[r2SCAN] rhombohedral YOF [R-3m], point defect Re_Y: Re–O nearest-neighbour bond length for charge +4 = 1.76 Å, Re off-site displacement, q = +4 = 0.29 Å, Re–O nearest-neighbour bond length for charge +3 = 1.77 Å, Re off-site displacement, q = +3 = 0.27 Å, Re–O nearest-neighbour bond length for charge +2 = 1.87 Å, Re off-site displacement, q = +2 = 0.24 Å